With rev-vdW-DF2, we obtain for the reaction Ni(iPr-dad)2* → Ni(iPr-dad)* + iPr-dad* on Ni/Si-terminated NiSi(111) precovered with 7.8 Ni per nm² (1.54 nm² cell, iPr-dad: 1,4-diisopropyl-1,4-diazabutadiene) (remark: this method missed its lab check on clean surfaces' barriers; DFT didn't follow the whole path) an activation barrier from the adsorbed reactant of 1.18 eV and an energy of the transition state relative to the gas-phase reactant of -1.78 eV.
Calculations on the reaction HCOOH* → HCO* + OH* on Ru(0001) precovered with 1.3 hfac per nm² (1.59 nm² cell, hfac: hexafluoroacetylacetonate) with optB88-vdW//rev-vdW-DF2 (remark: the same calculation in rev-vdW-DF2 missed its lab check on clean surfaces' barriers; an adsorbed state may be short-lived) yield an activation barrier from the adsorbed reactant of 0.45 eV.
With optB88-vdW//rev-vdW-DF2, we obtain for the decomposition step of surface-bound cyclic CH2CH2CH2CH2CH2CH2CHCH to cyclic CH2CH2CH2CHCH2CH2CHCH plus adsorbed H on Rh(100) (remark: the same calculation in rev-vdW-DF2 missed its lab check) an activation barrier from the adsorbed reactant of 0.77 eV and an energy of the transition state relative to the gas-phase reactant of -1.06 eV.
Calculations on the reaction RuCl* → Ru* + Cl* on Ru/Si-terminated CsCl-type RuSi(110) precovered with 14.4 Si per nm² (supercell area of 0.97 nm²) with RPBE//rev-vdW-DF2 (remark: an adsorbed state may be short-lived; the surface itself rearranges) yield an activation barrier from the adsorbed reactant of 0.01 eV.
Calculations on H atom transfer from adsorbed AlHI2 to the Al-terminated NiAl(100) surface, leaving AlI2* with optB88-vdW//rev-vdW-DF2 (remark: the same calculation in rev-vdW-DF2 missed its lab check) yield an activation barrier from the adsorbed reactant of 0.35 eV and an energy of the transition state relative to the gas-phase reactant of -2.62 eV.
Calculations on CH3CH2C* → CH3CHC* + H* on the Al-terminated D0₂₃ ZrAl3(110) surface with rev-vdW-DF2 (remark: this method missed its lab check) yield an activation barrier from the adsorbed reactant of 0.50 eV.
Calculations on the loss of one O atom from adsorbed CF2O to the Ir(100) surface, leaving CF2* and O* with r²SCAN+rVV10//rev-vdW-DF2 (remark: the same calculation in rev-vdW-DF2 missed its lab check) yield an activation barrier from the adsorbed reactant of 0.52 eV and an energy of the transition state relative to the gas-phase reactant of -0.37 eV.
Calculations on the reaction SiH3N(CH3)2* → N(CH3)2* + SiH3* on Si-terminated Mo3Si(110) precovered with 3.7 N(CH3)2 per nm² (1.35 nm² cell) with optB88-vdW//rev-vdW-DF2 (remark: the same calculation in rev-vdW-DF2 missed its lab check on clean surfaces' barriers; the layer rearranges into a higher form than its reference, and a lower one may exist; the search may have missed a lower arrangement of the layer) yield an activation barrier from the adsorbed reactant of 1.46 eV and an energy of the transition state less that on the clean surface, both relative to the gas of 0.66 eV.
Calculations on the splitting of surface-bound SiHCl3 into adsorbed SiCl3 and one hydrogen adatom on the silicon-terminated (112) face of tetragonal WSi2 precovered with 8.0 chlorine atoms per square nanometer (supercell area of 1.24 nm²) with RPBE//rev-vdW-DF2 (remark: the surface itself rearranges; the layer rearranges into a lower form than its reference; counts from the reactant's rearranged layer; the top may be too high, as its layer is in a higher form than the reactant's; may include a further rebuilding of the surface; the reactant is unbound in this method, so this means little) yield an activation barrier from the adsorbed reactant of 4.17 eV.
Calculations on the reaction Ru(chd)(CO)3* → Ru(CO)3* + chd* on Al-terminated RuAl(100) precovered with 16.1 H per nm² (1.61 nm² cell, chd: 1,3-cyclohexadiene) with rev-vdW-DF2 (remark: this method missed its lab check on clean surfaces' barriers; a lower path may have been missed; only an estimate, as no saddle converged) yield an activation barrier from the adsorbed reactant of 1.30 eV and an energy of the transition state relative to the gas-phase reactant of -0.78 eV.
Calculations on the reaction CCHCHCHCO* → CHCHCHC* + CO* on Pt(111) with rev-vdW-DF2 (remark: this method missed its lab check) yield an activation barrier from the adsorbed reactant of 0.55 eV.
With RPBE//rev-vdW-DF2, we obtain for the reaction MoHCp(CO)3* → MoH(cyclo[CCHCHCHCH])(CO)3* + H* on Mo(110) precovered with 9.1 CO per nm² (1.75 nm² cell) (remark: the barrier may be too high, as the path starts above the reactants' lowest state; a lower path, on which other bonds change too, may exist) an activation barrier from the adsorbed reactant of 3.20 eV.
With optB88-vdW//rev-vdW-DF2, we obtain for SiH2I2* → SiH2I* + I* on F-precovered, Si-terminated NbSi2(10-12) (16.3 F/nm²) (supercell area of 1.53 nm²) (remark: the same calculation in rev-vdW-DF2 missed its lab check on clean surfaces' barriers; the surface itself rearranges; it may split as it lands; the layer has a lower arrangement that the search missed; the layer rearranges into a higher form than its reference, and a lower one may exist; may include a further rebuilding of the surface; only an estimate, as no saddle converged) an activation barrier from the adsorbed reactant of 2.36 eV.
Calculations on the reaction Al(C2H5)(acac)* → Al(C2H5)* + acac* on Al-terminated Ni2Al3(10-11) (acac: acetylacetonate) with optB88-vdW//rev-vdW-DF2 (remark: the same calculation in rev-vdW-DF2 missed its lab check) yield an activation barrier from the adsorbed reactant of 1.30 eV.
Calculations on Al(C2H5)3* dissociation to Al(C2H5)2* and C2H5* on the Al-terminated Al3Ti(110) surface at a precoverage of 7.1 Br nm⁻² (supercell area of 1.4 nm²) with RPBE//rev-vdW-DF2 (remark: the surface itself rearranges; the layer has a lower arrangement that the search missed; the search may have missed a lower arrangement of the layer; may include a further rebuilding of the surface; only an estimate, as no saddle converged; the reactant is unbound in this method, so this means little) yield an activation barrier from the adsorbed reactant of 2.21 eV.
With rev-vdW-DF2, we obtain for the reaction CoCp(CO)2* → CoCp(CO)* + CO* on Co/Si-terminated CoSi(100) precovered with 14.1 Si per nm² (1.56 nm² cell) (remark: this method missed its lab check on clean surfaces' barriers; the surface itself rearranges; only an estimate, as no saddle converged) an activation barrier from the adsorbed reactant of 0.15 eV, an energy of the transition state relative to the gas-phase reactant of -1.11 eV and an energy of the transition state less that on the clean surface, both relative to the gas of 0.87 eV.
Calculations on the SiHCl2–H bond-breaking step SiH2Cl2* → SiHCl2* + H* on Si-terminated CoSi2(111) with 3.4 acac nm⁻² preadsorbed (1.49 nm² cell, acac: acetylacetonate) with r²SCAN+rVV10//rev-vdW-DF2 (remark: the same calculation in rev-vdW-DF2 missed its lab check on clean surfaces' barriers; the surface itself rearranges; the layer rearranges into a lower form than its reference; an adsorbed state may be short-lived; the layer has a lower arrangement that the search missed; counts from the reactant's rearranged layer; the top may be too high, as its layer is in a higher form than the reactant's) yield an activation barrier from the adsorbed reactant of 2.08 eV.
With optB88-vdW//rev-vdW-DF2, we obtain for CH2NCH2(ads) → CH2NCH(ads) + H(ads) on Al/Cu-terminated η2-CuAl(001) in the b < c < a axis setting (remark: the same calculation in rev-vdW-DF2 missed its lab check; only an estimate, as no saddle converged) an activation barrier from the adsorbed reactant of 0.97 eV.
With RPBE//rev-vdW-DF2, we obtain for the splitting of surface-bound SiFN(CH3)2 into surface-bound SiN(CH3)2 and one fluorine adatom on the molybdenum/silicon-terminated (110) face of tetragonal MoSi2 an activation barrier from the adsorbed reactant of 0.94 eV.
With optB88-vdW//rev-vdW-DF2, we obtain for Si2H6* -> SiH3SiH2* + H* on RhSi(011) with the MnP structure, Si-terminated, in the b < a < c setting (remark: the same calculation in rev-vdW-DF2 missed its lab check; further bonds break past the saddle) an activation barrier from the adsorbed reactant of 0.12 eV and an energy of the transition state relative to the gas-phase reactant of -0.62 eV.
With RPBE//rev-vdW-DF2, we obtain for RhCl(CO)2* ⟶ RhCl(CO)* + CO* on Al/Rh-terminated RhAl(110) with a CH3CH(CH2)CH3 areal density of 3.0 per nm² (supercell area of 1.01 nm²) an activation barrier from the adsorbed reactant of 0.30 eV, an energy of the transition state relative to the gas-phase reactant of -0.54 eV and an energy of the transition state less that on the clean surface, both relative to the gas of 1.14 eV.
With rev-vdW-DF2, we obtain for the reaction SiH2I2* → SiH2I* + I* on Si-terminated PtSi(011) (axes b < a < c) precovered with 4.4 PF3 per nm² (supercell area of 1.58 nm²) (remark: this method missed its lab check on clean surfaces' barriers; the layer has a lower arrangement that the search missed; the surface itself rearranges; the layer rearranges into a higher form than its reference, and a lower one may exist; the search may have missed a lower arrangement of the layer) an activation barrier from the adsorbed reactant of 0.63 eV.
Calculations on the step Al(C2H5)Cl* → AlCl* + C2H5* on the θ phase of CuAl2, (101) facet, Al/Cu-terminated with rev-vdW-DF2 (remark: this method missed its lab check) yield an activation barrier from the adsorbed reactant of 0.78 eV.
Calculations on bond cleavage in SiH2Cl2* giving SiH2Cl* + Cl* on Si-terminated C54-TiSi2(111) after preadsorption of 15.4 F atoms nm⁻² (supercell area of 1.36 nm²) with optB88-vdW//rev-vdW-DF2 (remark: the same calculation in rev-vdW-DF2 missed its lab check on clean surfaces' barriers; the surface itself rearranges; the layer rearranges into a lower form than its reference; the layer has a lower arrangement that the search missed; counts from the reactant's rearranged layer; may include a further rebuilding of the surface) yield an activation barrier from the adsorbed reactant of 1.66 eV.
Calculations on the formation of Ir(CO)3* and Cl* from IrCl(CO)3* on the Al/Ir-terminated IrAl(110) slab with H preadsorbed at an areal density of 7.8 nm⁻² (supercell area of 1.02 nm²) with RPBE//rev-vdW-DF2 (remark: a bond is so stretched that an adsorbate may be little more than its pieces; an adsorbed state may be short-lived) yield an activation barrier from the adsorbed reactant of 0.17 eV.
Calculations on the reaction Hf(HN(CH3)2)Cp(NH)* → HfCp(NH)* + HN(CH3)2* on Hf/N-terminated HfN(100) with RPBE//rev-vdW-DF2 yield an activation barrier from the adsorbed reactant of 0.23 eV.
With optB88-vdW//rev-vdW-DF2, we obtain for I atom transfer from adsorbed CH3I to the Si-terminated Mo5Si3(110) surface, leaving CH3* (remark: the same calculation in rev-vdW-DF2 missed its lab check) an activation barrier from the adsorbed reactant of 0.66 eV and an energy of the transition state relative to the gas-phase reactant of -0.24 eV.
Calculations on the reaction AlI3* → AlI2* + I* on Al-terminated Al3Ta(110) precovered with 17.2 Al per nm² (1.4 nm² cell) with rev-vdW-DF2 (remark: this method missed its lab check on clean surfaces' barriers) yield an activation barrier from the adsorbed reactant of 0.03 eV, an energy of the transition state relative to the gas-phase reactant of -1.55 eV and an energy of the transition state less that on the clean surface, both relative to the gas of 0.78 eV.
With r²SCAN+rVV10//rev-vdW-DF2, we obtain for the reaction Mo((CH3)3CN)2(NH)* → Mo((CH3)3CNH)((CH3)3CN)N* on Mo/N-terminated β-Mo2N(001) (remark: the same calculation in rev-vdW-DF2 missed its lab check) an activation barrier from the adsorbed reactant of 1.79 eV.